Calculated properties

r2SCAN+rVV10 predicts that C18H20N8O2Pd in #2 has a 4d orbital population per Pd atom (occupied states) of 8.8, a normalized first moment of the occupied Pd 4d projected density of states about the VBM of -2.17 eV, a 2p orbital population per C atom (occupied states) of 2.6, a normalized first moment of the occupied C 2p projected density of states about the VBM of -4.76 eV, a 2p orbital population per O atom (occupied states) of 4.7 and a normalized first moment of the occupied O 2p projected density of states about the VBM of -3.61 eV. r2SCAN+rVV10 gives Sn2PaNiS5 in #36 an energy above the convex hull of 78 meV atom⁻¹, an E_coh of 4.71 eV per atom, a crystallographic density D_x of 5.39 g/cm3 and a formation enthalpy with spin-orbit coupling of -0.924 eV per atom. DFT (r2SCAN) gives Co4ScSi2 in #136 a CIELAB lightness L* of 83, an a* value of -3, a b* value of 6 and a chroma (C*_ab) of 7. r2SCAN+U predicts that NiMg30CuO32 in #123 has a basal-plane hole effective mass of 45 mₑ and an effective mass of holes in the c direction of 0.71 mₑ.